Calculated properties

With DFT-HSE06, we obtain for NaTl2InBr4 (No. 10) a calculated band-gap energy of 2.12 eV.
Calculations on Pb3Sn3Se2Te4 (No. 12) (+3% biaxial strain in (010), no Poisson relaxation) with DFT-HSE06 yield a calculated band-gap energy of 0.65 eV.